Simulation summary

Sc5CoNi4 [P4/mmm], (110) surface, 6.6 Å film / HSE06 hybrid DFT (remark: doubtful: it includes the strain energy of another functional's geometry) / E_surf 1.55 J/m²
Sr₂ZrO₄ [Pbam, no. 55], (010) surface plane, 10.2 Å film / DFT (PBEsol) / electron affinity (EA) 1.36 eV
MoFeRh₁₄ [P4/mmm, no. 123], neutral Fe-on-Rh antisite defect (site 4 of 5), 32-atom cell / DFT (PBEsol) (remark: doubtful) / net spin magnetization integrated over the cell 7.66 Bohr magnetons
TiMnO₄ [P2/c, no. 13], (001) surface plane, 7.3 Å film / r2SCAN meta-GGA (remark: not the ground state) / largest local magnetic moment (spin contribution) 2.588 Bohr magnetons
IrPtNi₂Al₄ [Cm, no. 8] / vdW-DF-C09 / mean density of states in a window of roughly ±0.4 eV centred on E_F 0.435 states/eV per atom
calcium fluorotitanate [Fm-3m, no. 225], (001) surface plane, 12.3 Å film / BEEF-vdW / calculated minimum vertical band gap 4.543 eV
arsenic(III) selenide, Si replacing As (6-fold site) in a sheet, 6.25% Si / HSE06 hybrid DFT / E_vac − E_VBM 4.41 eV
NbCu₂ [I4/mmm, no. 139], (100) surface plane, 8.1 Å film / DFT (PBEsol) / E_surf 2.34 J/m²